First-principles data

We ran HSE06+D3 on BSe [R-3m] (P = 3 GPa) and found that its cell parameter a is 3.209 Å, its unit-cell edge length c is 20.29 Å, its density is 4.944 g/cm^3, its mean NN distance is 1.870 Å, its smallest first-neighbour distance of selenium is 2.063 Å and its first-shell Se bond distance (max.) is 2.063 Å.

When RbLi3Al4H4 [Pm] is calculated with PET-OMAD-S (machine-learned potential) (remark: without LO-TO splitting), the highest Γ-point phonon frequency is 1502 1/cm.